monoclinic HfO2 (P21/c), Ba on Hf's site next to Ti on Hf's site, charge -1, spin 1/2, about C1 symmetry, nucleus: Hf with 7 O at 2.01 to 2.32 Å, 2.11 Å from the atom with the most spin / r2SCAN on HSE06 geometries (remark: this charge is never the stable one; the isotropic part lacks core polarization) / isotropic hyperfine coupling constant of ¹⁷⁷Hf: -15.0 MHz / dipolar ¹⁷⁷Hf hyperfine coupling constant T (A∥ = a$_{iso}$ + 2T): -0.46 MHz